Calculated properties

Compound & System & Method & Remark & Result \\
\hline
Ge_2O≡Ge dangling bond near the Ge(001)/Al$_2$O$_3$ interface & 0.9 Å into the Ge from interface 1, the upper (001) face of Ge against Al2O3, total charge 0, reaction: Ge• + HCl → Ge-Cl + H & HSE & one path at one site in one model; the released atom ends up bonded, not free; not checked against measurements & forward barrier 0.23 eV; reverse barrier 1.19 eV; reaction energy (final less initial state) -0.96 eV \\
one H atom captured in an O vacancy in a-InGaMgO_x (In:Ga:Mg = 1:1:1) & charge +1, with H bonded to In at 1.80 Å, Mg at 2.36 Å, and 2.68 Å from the nearest O & r²SCAN & a learned potential made the glass; this method's wavenumbers just missed their lab check & highest harmonic wavenumber of H 1520 cm-1; Bader charge of H -0.49 e \\
Si-doped γ-InSe (space group R3m), 6.25% Si on the In sublattice, 1.1×10²¹ cm⁻³ & bulk layered crystal, periodic array of neutral dopants, site beside 3 Se and 1 In (in its layer's upper half, along z), at the undoped r2SCAN+rVV10 lattice, site symmetry 3m, no spin-orbit coupling & TASK on r²SCAN+rVV10 geometries & not checked against measurements; another form is close in energy, and other methods may prefer it; its carriers are neither clearly free nor bound; the conduction band edge is ill-defined & shift on doping of the lowest level into which the conduction band edge splits -0.414 eV; spectral weight of the lowest level into which the conduction band edge splits 60 %; shift on doping of the second-lowest level into which the conduction band edge splits 0.336 eV; spectral weight of the second-lowest level into which the conduction band edge splits 34 % \\
HF$_2$⁻-induced splitting of MoO$_2$(OH)-OMoO$_2$OH (MoO$_3$ model cluster) at its Mo–O bond under aqueous conditions & 6 further explicit waters, etchant at 1 mol/L, an alternative to the lowest path found, a path on which the metal first binds the new group & ωB97M-V/C-PCM//B3LYP-D4 & this method missed its lab check; the metal has fewer neighbors than in many solids, so may react far more easily than its film; the metal may hold too few waters; ωB97M-V's barriers on metals are below measured ones; forms with a further bridge, which can be much lower, were left out & Gibbs energy barrier at 25 °C (largest rise from the reactants or any minimum reached first) 35.9 kJ/mol \\
O vacancy with 2 La in place of 2 Hf beside it near the interface of orthorhombic HfO2(100) on amorphous SiO2 & 0.3 Å into the orthorhombic HfO2 from interface 1 & r²SCAN & one site in one model; not checked against measurements & passivation reaction energy (negative if exothermic) exchanging atoms with double hcp La and hcp Hf (Fermi level at mid-gap of orthorhombic HfO2) 0.52 eV \\
fluorinated hexagonal La2O3(0001), with 15.0 F per nm² & band of the antisymmetric La-O stretch of O bonded to three La (one mode per cell), 1.2 nm² cell & GGA-PBEsol & one of several forms of this termination & mean length of the stretching bonds 2.320 Å \\
pair of B and Sc atoms, each substituting for Ga, at the 180° domain wall on the (21$\bar{3}$0) plane of wurtzite GaN & an IDB* with a kink every 2½ cells, whose step moves those kinks, charge 0, defect at (0.333, 0.667, 0) and (-0.667, -0.333, 0) of the non-polar parent's cell, one defect per 87 Å² of wall & LDA on r²SCAN+rVV10 geometries & not checked against measurements & binding energy to the wall (positive if they attract) 0.338 eV; size of its energy difference between the two domains 0.000 eV \\
gas-phase dissociation Zr(iPr)Cl3 → Zr(iPr)Cl2 + Cl & - & CCSD(T)//ωB97X-D3(BJ) & not checked against measurements & bond dissociation energy at 0 K 5.07 eV \\
Si penetration into Rh(111) & 1.8 Si atoms/nm², from its most stable site on the surface to that 2.15 to 4.3 Å deep & r²SCAN+rVV10 + harmonic transition-state theory on rescaled rev-vdW-DF2 geometries and vibrations & not checked against measurements; the slab may have a lower magnetic state; the saddle leads to a state with a displaced host atom & log10 of the rate constant in s⁻¹ (200 °C) -21.6; log10 of the rate constant in s⁻¹ (300 °C) -15.6; log10 of the rate constant in s⁻¹ (400 °C) -11.4 \\
Cp adsorbed on Si-terminated MnP-type RhSi(011) (axes b < a < c) precovered with 12.6 Si per nm² & 1.58 nm² cell & optB88-vdW//rev-vdW-DF2 & the same calculation in rev-vdW-DF2 missed its lab check on clean surfaces; the search may have missed a lower arrangement of the layer & formation energy (against CH4(g) and H2(g)) 5.06 eV; change in adsorption energy from the clean surface (positive if weaker) 0.10 eV \\
wurtzite-structure ZnO with 4.17% of its cation sites occupied by Co & stress-free, one quasi-random Zn46Co2O48 cell & r²SCAN+rVV10 & not checked against measurements & lattice constant a 3.225 Å; lattice constant c 5.197 Å \\
monoclinic HfO$_2$ & In-Cu pair ($\mathrm{In_{Hf}}$–$\mathrm{Cu_{i}}$), charge +1, spin 1/2, about C1 symmetry, nucleus: Hf with 7 O at 2.05 to 2.22 Å and 1 Cu at 2.58 Å, 2.58 Å from the atom with the most spin & HSE & - & net spin on the atom (in its Voronoi cell) -0.005 electrons; net d spin on the atom (in its PAW sphere) -0.004 electrons \\